Simulation summary

* ZrSeS2 (P2_1/m, monoclinic): r2SCAN+rVV10 rms displacement at 298 K (S, a) 0.105 Å, rms displacement at 298 K (S, b) 0.100 Å, rms displacement at 298 K (S, c) 0.110 Å
* Rb2LiGaF6 (R-3m, rhombohedral): DFT-r2SCAN rms displacement at 298 K (F, c) 0.122 Å, rms displacement at 298 K (F, perpendicular to c) 0.119 Å
* Hf3ZrO8 (P-1, triclinic), positive charge carriers (holes): HSE06+SOC Seebeck coefficient at 600 K (doping 1e+18 per cm³) 752 μV/K, Seebeck coefficient at 600 K (doping 1e+19 per cm³) 553 μV/K, Seebeck coefficient at 600 K (doping 1e+20 per cm³) 355 μV/K, Seebeck coefficient at 600 K (doping 1e+21 per cm³) 159 μV/K
* Cd4ZnSe5 (R3m, rhombohedral), positive charge carriers (holes): HSE06+SOC Seebeck coefficient at 900 K (doping 1e+18 per cm³) 652 μV/K, Seebeck coefficient at 900 K (doping 1e+19 per cm³) 454 μV/K, Seebeck coefficient at 900 K (doping 1e+20 per cm³) 266 μV/K, Seebeck coefficient at 900 K (doping 1e+21 per cm³) 121 μV/K